First-principles data

DFT (r2SCAN) run on tetragonal C1 Cr1 Y2 Zn1 (P4/mmm) finished: electrons per atom (filled shells, Y 4d) = 2.2, band centre from the Fermi level (filled shells, Y 4d) = -2.15 eV, electrons per atom (filled shells, Cr 3d) = 4.9, band centre from the Fermi level (filled shells, Cr 3d) = -2.40 eV, electrons per atom (filled shells, Zn 3d) = 9.9, band centre from the Fermi level (filled shells, Zn 3d) = -7.14 eV
r2SCAN+U+rVV10 run on monoclinic Cl2 Fe1 (C2/m) finished: hole density of states mass = 11 m_e, effective density of valence states at 300 K = 9.3e+20 per cm³, distance to the next valence band of its spin = 0.58 eV
r2SCAN+rVV10 run on monoclinic Br1 Cl1 Mg1 (C2/m) finished: hole mass (along b) = 0.78 m_e, hole mass (at 18° from the normal to the bc plane) = 1.9 m_e, hole mass (at 18° from c) = 10 m_e
r2SCAN+rVV10 run on rhombohedral Ge3 Sb1 Te4 Y8 (R-3m) finished: nearest neighbours (Y–Ge) = 2.89 Å, nearest neighbours (Y–Sb) = 3.00 Å, nearest neighbours (Y–Te) = 3.08 Å
r2SCAN+rVV10 run on Cs2CaPuBr6 (Fm-3m) finished: formation energy = -2.06 eV per atom
DFT (r2SCAN) run on rhombohedral Nb3 Sn2 Ta3 (R32) finished: elastic constant (C11) = 205 GPa, elastic constant (C12) = 166 GPa, elastic constant (C13) = 170 GPa, elastic constant (C33) = 206 GPa, elastic constant (C44) = 47.8 GPa, elastic constant (C14) = 18.6 GPa
r2SCAN+rVV10 run on monoclinic K3 Pu2 Te6 Zr1 (C2/m) finished: distance to the next valence band of its spin = 0.29 eV
DFT (r2SCAN) run on hexagonal La6 Ru1 Sn2 (P-62m) finished: formation energy = -0.58 eV per atom